Hf<sub>2</sub>TiN<sub>4</sub> (Pnma, no. 62) | r²SCAN | crystallographic density D<sub>x</sub>: 9.58 g/cm³ | E<sub>compound</sub> − E<sub>competing</sub> phases: 52 meV atom⁻¹ | E<sub>coh</sub>: 6.99 eV per atom
YScF<sub>6</sub> (Pmc2<sub>1</sub>, no. 26) | r²SCAN | crystallographic density D<sub>x</sub>: 4.50 g/cm³ | E<sub>compound</sub> − E<sub>competing</sub> phases: 37 meV atom⁻¹ | E<sub>coh</sub>: 6.01 eV per atom